Compound; Space group; System; Functional; Remark; Transition level above valence band (+3/+2) [eV]; Transition level below conduction band (+3/+2) [eV]
indium gallium zinc oxide; #10; H interstitial defect complexed with an O monovacancy (H_i–V_O), cations ordered, O site, first shell of 1 Ga + 3 In with mean distance 2.15 Å, m_tot = 0 μB at q = +3 and 1 μB at q = +2, metastable (not lowest-energy) state at q = +2; HISS; "one charge is never the lowest (negative U); the pair isn't bound at some charges; an unsure charge correction; this method missed its lab check"; 3.35; 0.70